Compound & Space group & Method & Result \\
\hline
tetragonal YNi$_{2}$B$_{2}$C (yttrium nickel borocarbide) & I4/mmm, #139 & DFT-r2SCAN & electrons per atom (filled shells, Y 4d) 1.9; band centre from the Fermi level (filled shells, Y 4d) -4.00 eV; electrons per atom (filled shells, Ni 3d) 8.8; band centre from the Fermi level (filled shells, Ni 3d) -2.60 eV; electrons per atom (filled shells, B 2p) 2.6; band centre from the Fermi level (filled shells, B 2p) -4.92 eV \\
YMgIn & P63/mmc & DFT-r2SCAN & electrons per atom (filled shells, Y 4d) 2.4; band centre from the Fermi level (filled shells, Y 4d) -1.80 eV; electrons per atom (filled shells, In 5s) 1.3; band centre from the Fermi level (filled shells, In 5s) -5.80 eV; electrons per atom (filled shells, In 5p) 2.8; band centre from the Fermi level (filled shells, In 5p) -1.95 eV \\
Ti2MoFe & Pmma & DFT-r2SCAN & formation energy -0.1 eV/atom \\
monoclinic C$_{6}$H$_{4}$BO$_{2}$Cl & C2/c, #15 & r2SCAN+rVV10 & nearest neighbours (C–H) 1.08 Å; nearest neighbours (B–O) 1.38 Å; nearest neighbours (C–C) 1.38 Å; nearest neighbours (B–Cl) 1.74 Å \\